Simulation summary

Q: What does DFT-PBEsol give for Hf₂MnRh(110) (Fm3̄m) (6.7 Å thick film)?
A: The work function is 4.25 eV.

Q: What does DFT-r2SCAN give for cobalt monosilicide(001) (P2₁/c) (9.0 Å thick film)?
A: The work function is 4.59 eV.
Experimentally, CoSi (P213) has a work function of 4.87 eV (polycrystal).

Q: What does DFT-r2SCAN give for Ta₂NbMo₈(001) (C2/m) (20.5 Å thick film)?
A: The work function is 3.71 eV.

Q: What does DFT-r2SCAN give for Hf₂PdSi₂(100) (C2/m) (4.5 Å thick film)?
A: The work function is 4.12 eV.

Task: estimate the DFT-r2SCAN result for a film with its surfaces parallel to the (110) planes of ScAuAg (thickness ~7 Å, Cu replacing the outermost Ag atoms).
Answer: work function 3.96 eV

Task: estimate the WC result for WVO₄(010) (Pbcn) (16.6 Å thick film) (remark: not the ground state).
Answer: work function 4.90 eV

Task: estimate the DFT-HSE06 result for the (101) surface of MoGeSi (P4/nmm) (12.4 Å film).
Answer: work function 4.91 eV

Task: estimate the DFT-PBEsol result for iridium(VI) oxide(112̄0) (R3̄c) (4.8 Å thick film).
Answer: work function 6.86 eV

Task: estimate the DFT-r2SCAN result for the (100) surface of Au8Sn (I4/mmm) (8.8 Å film).
Answer: work function 4.96 eV

Q: What does DFT-HSE06 give for a film with its surfaces parallel to the (001) planes of TaNb₂ (thickness ~10 Å, Ni replacing the outermost Nb atoms)?
A: The work function is 4.62 eV.

Task: estimate the HSE06+D3(BJ) result for a sheet of Zr2SeTe3 (Pm) (1 layer).
Answer: work function 4.95 eV

Task: estimate the DFT-r2SCAN result for La₂RuCo₃(101̄0) (P6₃/mmc) (4.4 Å thick film) (remark: doubtful).
Answer: work function 2.22 eV

Q: What does r²SCAN+rVV10 give for an ultrathin sheet of Hf₃Ta₂Se₁₀ (C2/m) (N = 2 layers)?
A: The work function is 5.30 eV.

Task: estimate the optB86b-vdW result for HfPdAgAl(110) (F4̄3m) (13.6 Å thick film).
Answer: work function 4.42 eV

Q: What does DFT-HSE06 give for the (100) surface of Li2RuSnO6 (Pnn2) (7.4 Å film)?
A: The work function is 6.49 eV.

Task: estimate the TM result for Ga₂Sn₂Bi(101) (I4/mmm) (11.2 Å thick film).
Answer: work function 4.21 eV

Q: What does DFT (LDA) give for an ultrathin sheet of In₂SSeTe (remark: doubtful)?
A: The work function is 5.28 eV.

Q: What does TM give for a (001) film of TiNiCu2 (about 10 Å thick ({001} on the underlying tetragonal axes), with Ag for the outermost Cu)?
A: The work function is 4.30 eV.

Q: What does HISS give for Ti₅NiGa₄(110) (P4/mmm) (5.9 Å thick film)?
A: The work function is 4.27 eV.

Q: What does DFT-PBEsol give for TiNbWAl(110) (F4̄3m) (9.0 Å thick film)?
A: The work function is 4.55 eV.

Task: estimate the r²SCAN+SOC result for La₃PdGa₃Ge₂(101̄0) (P6̄2m) (12.5 Å thick film).
Answer: work function 2.51 eV

Q: What does DFT (LDA) give for the (110) surface of RuIr5 (P4/mmm) (5.7 Å film)?
A: The work function is 5.38 eV.

Task: estimate the HISS result for Lu₂Au₂In(100) (P4/mbm) (3.9 Å thick film).
Answer: work function 3.70 eV

Task: estimate the MS-PBEl result for Ca₂PtAu(010) (Amm2) (3.9 Å thick film).
Answer: work function 2.49 eV

Q: What does DFT-r2SCAN give for PdNiIn₃(101̄0) (P3̄m1) (7.7 Å thick film)?
A: The work function is 4.38 eV.

Task: estimate the r²SCAN+D3(BJ) result for dititanium nitride(112̄0) (P3̄1m) (10.2 Å thick film).
Answer: work function 3.31 eV

Q: What does DFT-r2SCAN give for YHfN₂(112̄0) (R3̄m) (8.2 Å thick film)?
A: The work function is 2.83 eV.

Q: What does DFT-HSE06 give for Au₄In₂Sb(112̄0) (R3̄m) (7.2 Å thick film)?
A: The work function is 4.36 eV.

Task: estimate the DFT (LDA) result for the (100) surface of MgY2Ga2 (P4/mbm) (14.6 Å film).
Answer: work function 3.43 eV

Task: estimate the DFT-PBEsol result for SrRuP(100) (P4/nmm) (10.0 Å thick film).
Answer: work function 3.36 eV

Q: What does DFT-PBEsol give for a film with its surfaces parallel to the (100) planes of Ti₂In₅ (thickness ~10 Å, Ga replacing the outermost In atoms)?
A: The work function is 3.95 eV.

Q: What does DFT (LDA) give for a film with its surfaces parallel to the (101̄0) planes of Nb₆CN₂ (thickness t ≈ 9 Å (ordered-cell indices), Ta substitution at the outermost Nb sites)?
A: The work function is 4.05 eV.